formula, symmetry, method, C11 [GPa], C12 [GPa], C13 [GPa], C33 [GPa], C44 [GPa]
Br2HK, P6_3/mmc, PET-OMat-S+D3(BJ) (machine-learned potential), 11.99, 8.47, 10.37, 22.53, 0.15